compound  symmetry  case  method  remark  result
Hf2CN  P4/mmm  (110) surface, 9.2 Å film  r²SCAN  -  work function Φ 2.64 eV
(0 1 0)-oriented monoclinic Ga<sub>2</sub>Se<sub>3</sub> surface  -  12.0-Å-thick slab  PBE  -  conduction band minimum below the vacuum level 4.16 eV
CoPbTh  P-62m, no. 189  -  PET-OMat-S (machine-learned potential)  -  volume per atom 22.3 Å^3/atom
TaVO5  Pmm2  N substituting for O (site 3 of 6), 10% N  r²SCAN  -  total spin magnetic moment of the cell 1 Bohr magnetons
(0 1 0)-oriented HfSi<sub>4</sub>Zr surface  Amm2, no. 38  3.7-Å-thick slab  PBE  -  electronic density of states near the Fermi level (within about 0.2 eV) 0.792 states/eV per atom
(0 1 0)-oriented AuNiSn<sub>8</sub> surface  C222, no. 21  5.7-Å-thick slab  LDA  -  average nearest-neighbour interatomic distance 2.649 Å; slab thickness between the outermost nuclei 2.680 Å; minimum nearest-neighbour distance 2.628 Å
In<sub>2</sub>SeTe  -  2D form  PBE  doubtful  IP 5.56 eV
Hf5ZrC3N3  Cm  -  PBE  doubtful: it includes the strain energy of another functional's geometry  alloy formation enthalpy from the C2/m parent compounds Zr<sub>2</sub>CN and Hf<sub>2</sub>CN 1.589 meV atom⁻¹
CuGa<sub>2</sub>N<sub>4</sub>Si  P-6m2, no. 187  substitutional B on the Si site, 1 out of 4  PBEsol  -  electronic density of states near the Fermi level (within about 0.4 eV) 0.138 states/eV per atom
(1 0 0)-oriented IrO<sub>2</sub> surface  P4<sub>2</sub>/mnm, no. 136  6.7-Å-thick slab  PBEsol  -  surface energy σ 2.24 J m-2
Mg<sub>2</sub>O<sub>6</sub>SiSn  R3, no. 146  -  PBEsol  -  length of lattice vector a 5.043 Å; unit cell dimension c 13.62 Å; density ρ 4.838 g/cm³; average nearest-neighbour interatomic distance 1.882 Å; average bond length from Mg to its 3 closest atoms 2.036 Å
Cd<sub>2</sub>PSbSr  P3m1, no. 156  -  MACE-MPA-0 (machine-learned potential)  -  C<sub>44</sub> 21.25 GPa
MoSi<sub>4</sub>W  C2/m, no. 12  -  PBEsol  -  electronic density of states near the Fermi level (within about 0.2 eV) 0.089 states/eV per atom
Al<sub>2</sub>NP  R3m, no. 160  neutral Al self-interstitial, 28-atom supercell, referenced to the pure elements  PBEsol  -  defect formation energy 1.77 eV
tetragonal NiO<sub>6</sub>Sr<sub>2</sub>W  -  substitutional F on the O site (6-fold site), 1 out of 18  PBE  doubtful: it includes the strain energy of another functional's geometry  substitutional energy -0.43 eV
Ga<sub>3</sub>InSe<sub>4</sub>  Cm, no. 8  2D form, 1 layer thick  rev-vdW-DF2  doubtful  conduction band minimum below the vacuum level 4.34 eV